First-principles data

- H-transfer step from adsorbed CH₂CHCH to the Rh(100) surface, CH₂CHCH* → CHCHCH* + H*: RPBE//rev-vdW-DF2 (remark: not checked against measurements) energy of reaction with all species adsorbed separately -0.19 eV